First-principles data

[r2SCAN meta-GGA] AgAuSe in Cmcm, #63: K/G = 3.26, vl = 2.35 km s⁻¹, sound velocity vT (shear mode) = 1.09 km s⁻¹, vm = 1.23 km s⁻¹, Debye temperature = 128 K, amorphous limit of the lattice thermal conductivity = 0.30 W/m-K
[r2SCAN meta-GGA] Rh₇Si in Fm3̄m, #225 (remark: metallic, and in good metals electrons carry most of the heat): K/G = 1.92, vl = 6.35 km s⁻¹, sound velocity vT (shear mode) = 3.52 km s⁻¹, vm = 3.92 km s⁻¹, Debye temperature = 491 K, amorphous limit of the lattice thermal conductivity = 1.3 W/m-K
[r2SCAN meta-GGA] Mg₁₃Ir₃ in R3̄c, #167 (remark: metallic, and in good metals electrons carry most of the heat): K/G = 2.27, vl = 4.66 km s⁻¹, sound velocity vT (shear mode) = 2.46 km s⁻¹, vm = 2.75 km s⁻¹, Debye temperature = 304 K, amorphous limit of the lattice thermal conductivity = 0.74 W/m-K
[r2SCAN meta-GGA] Fe₁₃Pt₃ in Amm2, #38 (remark: metallic, and in good metals electrons carry most of the heat): K/G = 3.00, vl = 5.08 km s⁻¹, sound velocity vT (shear mode) = 2.44 km s⁻¹, vm = 2.75 km s⁻¹, Debye temperature = 351 K, amorphous limit of the lattice thermal conductivity = 1.0 W/m-K
[r2SCAN meta-GGA] YMnB₄ in Pbam, #55 (remark: metallic, and in good metals electrons carry most of the heat): K/G = 0.99, vl = 9.18 km s⁻¹, sound velocity vT (shear mode) = 6.02 km s⁻¹, vm = 6.59 km s⁻¹, Debye temperature = 920 K, amorphous limit of the lattice thermal conductivity = 2.6 W/m-K
[r2SCAN+U] Ni(VO)₂(PO₄)₂ in P2₁/c, #14: K/G = 1.59, vl = 7.00 km s⁻¹, sound velocity vT (shear mode) = 4.09 km s⁻¹, vm = 4.54 km s⁻¹, Debye temperature = 603 K, amorphous limit of the lattice thermal conductivity = 1.7 W/m-K
[r2SCAN meta-GGA] CaGa₂As₂O₇ in R32, #155: K/G = 2.90, vl = 5.06 km s⁻¹, sound velocity vT (shear mode) = 2.46 km s⁻¹, vm = 2.76 km s⁻¹, Debye temperature = 332 K, amorphous limit of the lattice thermal conductivity = 0.91 W/m-K
[r2SCAN meta-GGA] Sc₆Co₂Rh in Immm, #71 (remark: metallic, and in good metals electrons carry most of the heat): K/G = 2.45, vl = 5.27 km s⁻¹, sound velocity vT (shear mode) = 2.71 km s⁻¹, vm = 3.03 km s⁻¹, Debye temperature = 339 K, amorphous limit of the lattice thermal conductivity = 0.84 W/m-K
[r2SCAN meta-GGA] Ca₅In₄Ge in P4/mmm, #123 (remark: metallic, and in good metals electrons carry most of the heat): K/G = 1.81, vl = 3.93 km s⁻¹, sound velocity vT (shear mode) = 2.22 km s⁻¹, vm = 2.47 km s⁻¹, Debye temperature = 244 K, amorphous limit of the lattice thermal conductivity = 0.51 W/m-K
[r2SCAN meta-GGA] YAg₆F₁₂ in R3̄, #148: K/G = 4.81, vl = 3.75 km s⁻¹, sound velocity vT (shear mode) = 1.51 km s⁻¹, vm = 1.71 km s⁻¹, Debye temperature = 206 K, amorphous limit of the lattice thermal conductivity = 0.61 W/m-K
[r2SCAN+rVV10] Li₂C₂N₈·2H₂O in P1̄, #2: K/G = 2.86, vl = 5.37 km s⁻¹, sound velocity vT (shear mode) = 2.62 km s⁻¹, vm = 2.95 km s⁻¹, Debye temperature = 410 K, amorphous limit of the lattice thermal conductivity = 1.3 W/m-K
[r2SCAN meta-GGA] Ni₂HfSi in P6₃/mmc, #194 (remark: metallic, and in good metals electrons carry most of the heat): K/G = 1.90, vl = 5.79 km s⁻¹, sound velocity vT (shear mode) = 3.22 km s⁻¹, vm = 3.59 km s⁻¹, Debye temperature = 449 K, amorphous limit of the lattice thermal conductivity = 1.2 W/m-K
[r2SCAN meta-GGA] RbNd₂CuS₄ in Cmcm, #63: K/G = 1.76, vl = 4.48 km s⁻¹, sound velocity vT (shear mode) = 2.55 km s⁻¹, vm = 2.83 km s⁻¹, Debye temperature = 287 K, amorphous limit of the lattice thermal conductivity = 0.62 W/m-K
[r2SCAN meta-GGA] CsSr2Nb3O10 in P4/mmm: K/G = 1.80, vl = 5.72 km s⁻¹, sound velocity vT (shear mode) = 3.23 km s⁻¹, vm = 3.59 km s⁻¹, Debye temperature = 434 K, amorphous limit of the lattice thermal conductivity = 1.1 W/m-K
[r2SCAN+rVV10] Ba₃Al₂P₄ in Pnma, #62: K/G = 1.74, vl = 4.56 km s⁻¹, sound velocity vT (shear mode) = 2.60 km s⁻¹, vm = 2.89 km s⁻¹, Debye temperature = 287 K, amorphous limit of the lattice thermal conductivity = 0.60 W/m-K
[r2SCAN+U] Na₂Co₅Mo₄O₁₆Cl₄ in P1̄, #2: K/G = 2.36, vl = 5.16 km s⁻¹, sound velocity vT (shear mode) = 2.69 km s⁻¹, vm = 3.01 km s⁻¹, Debye temperature = 360 K, amorphous limit of the lattice thermal conductivity = 0.95 W/m-K
[r2SCAN meta-GGA] ZrTaCu2Ge4 in P4mm (remark: metallic, and in good metals electrons carry most of the heat): K/G = 1.62, vl = 5.35 km s⁻¹, sound velocity vT (shear mode) = 3.11 km s⁻¹, vm = 3.45 km s⁻¹, Debye temperature = 410 K, amorphous limit of the lattice thermal conductivity = 1.0 W/m-K
[r2SCAN meta-GGA] Sr₂Au₄InSi₃ in P4̄m2, #115 (remark: metallic, and in good metals electrons carry most of the heat): K/G = 2.67, vl = 3.78 km s⁻¹, sound velocity vT (shear mode) = 1.89 km s⁻¹, vm = 2.12 km s⁻¹, Debye temperature = 228 K, amorphous limit of the lattice thermal conductivity = 0.55 W/m-K
[r2SCAN meta-GGA] Ti₅Si in P6̄2m, #189 (remark: metallic, and in good metals electrons carry most of the heat): K/G = 2.25, vl = 6.74 km s⁻¹, sound velocity vT (shear mode) = 3.56 km s⁻¹, vm = 3.98 km s⁻¹, Debye temperature = 469 K, amorphous limit of the lattice thermal conductivity = 1.2 W/m-K
[r2SCAN+rVV10] In3AsTe3 in Cm: K/G = 1.90, vl = 3.17 km s⁻¹, sound velocity vT (shear mode) = 1.76 km s⁻¹, vm = 1.96 km s⁻¹, Debye temperature = 181 K, amorphous limit of the lattice thermal conductivity = 0.36 W/m-K
[r2SCAN meta-GGA] Rb2BiWO4(PO4) in Ibca: K/G = 2.57, vl = 3.83 km s⁻¹, sound velocity vT (shear mode) = 1.94 km s⁻¹, vm = 2.17 km s⁻¹, Debye temperature = 249 K, amorphous limit of the lattice thermal conductivity = 0.64 W/m-K
[r2SCAN meta-GGA] Zr₃MnAl₃Ge₂ in P6̄2m, #189 (remark: metallic, and in good metals electrons carry most of the heat): K/G = 1.52, vl = 6.23 km s⁻¹, sound velocity vT (shear mode) = 3.69 km s⁻¹, vm = 4.09 km s⁻¹, Debye temperature = 472 K, amorphous limit of the lattice thermal conductivity = 1.1 W/m-K
[r2SCAN meta-GGA] TiPN3 in P-1: K/G = 1.61, vl = 10.2 km s⁻¹, sound velocity vT (shear mode) = 5.96 km s⁻¹, vm = 6.61 km s⁻¹, Debye temperature = 919 K, amorphous limit of the lattice thermal conductivity = 2.7 W/m-K
[r2SCAN meta-GGA] Ti₂Co₃Si₂ in R3m, #160 (remark: metallic, and in good metals electrons carry most of the heat): K/G = 2.00, vl = 7.31 km s⁻¹, sound velocity vT (shear mode) = 4.01 km s⁻¹, vm = 4.47 km s⁻¹, Debye temperature = 573 K, amorphous limit of the lattice thermal conductivity = 1.6 W/m-K
[r2SCAN meta-GGA] MgRuAs in Pnma, #62 (remark: metallic, and in good metals electrons carry most of the heat): K/G = 2.56, vl = 5.51 km s⁻¹, sound velocity vT (shear mode) = 2.80 km s⁻¹, vm = 3.13 km s⁻¹, Debye temperature = 369 K, amorphous limit of the lattice thermal conductivity = 0.97 W/m-K
[r2SCAN+rVV10] gold monosulfide in C2/m, #12: K/G = 2.64, vl = 2.41 km s⁻¹, sound velocity vT (shear mode) = 1.21 km s⁻¹, vm = 1.36 km s⁻¹, Debye temperature = 145 K, amorphous limit of the lattice thermal conductivity = 0.35 W/m-K
[r2SCAN+rVV10] RbGa₃S₅ in P2₁/c, #14: K/G = 1.94, vl = 3.35 km s⁻¹, sound velocity vT (shear mode) = 1.85 km s⁻¹, vm = 2.06 km s⁻¹, Debye temperature = 211 K, amorphous limit of the lattice thermal conductivity = 0.46 W/m-K
[r2SCAN meta-GGA] ZrNiCuZn in F4̄3m, #216 (remark: metallic, and in good metals electrons carry most of the heat): K/G = 4.60, vl = 4.84 km s⁻¹, sound velocity vT (shear mode) = 1.99 km s⁻¹, vm = 2.25 km s⁻¹, Debye temperature = 276 K, amorphous limit of the lattice thermal conductivity = 0.83 W/m-K
[r2SCAN meta-GGA] Sc2TaN3 in Pnma (remark: metallic, and in good metals electrons carry most of the heat): K/G = 1.40, vl = 8.03 km s⁻¹, sound velocity vT (shear mode) = 4.86 km s⁻¹, vm = 5.37 km s⁻¹, Debye temperature = 721 K, amorphous limit of the lattice thermal conductivity = 2.0 W/m-K
[r2SCAN meta-GGA] Y₂CuAuO₄ in P6̄m2, #187: K/G = 4.06, vl = 5.06 km s⁻¹, sound velocity vT (shear mode) = 2.18 km s⁻¹, vm = 2.46 km s⁻¹, Debye temperature = 291 K, amorphous limit of the lattice thermal conductivity = 0.83 W/m-K
[r2SCAN meta-GGA] permanganate of potash in Pnma, #62: K/G = 2.98, vl = 3.28 km s⁻¹, sound velocity vT (shear mode) = 1.58 km s⁻¹, vm = 1.78 km s⁻¹, Debye temperature = 212 K, amorphous limit of the lattice thermal conductivity = 0.57 W/m-K
[r2SCAN meta-GGA] RhPt7Cu4 in P-3m1 (remark: metallic, and in good metals electrons carry most of the heat): K/G = 2.86, vl = 4.49 km s⁻¹, sound velocity vT (shear mode) = 2.19 km s⁻¹, vm = 2.46 km s⁻¹, Debye temperature = 304 K, amorphous limit of the lattice thermal conductivity = 0.85 W/m-K